compound; symmetry; functional; result; expt.
LiSrSb; Pnma, #62; r2SCAN meta-GGA; magnetic moment per atom 0.00 Bohr magnetons per atom; -
Al₂GeTe; I4̄2d, #122; r2SCAN+rVV10; K0 57 GPa; -
α-manganese arsenide; -; r2SCAN meta-GGA; "mass density 6.21 g/cc; decomposition energy ΔEd (compound minus competing phases) -66 meV atom⁻¹; cohesive energy 3.49 eV per atom; density of states at the Fermi level 0.40 per eV per atom"; density = 6.3 g/cm³
Y3Ag; Pnma; rev-vdW-DF2; magnetic moment per atom 0.00 Bohr magnetons per atom; -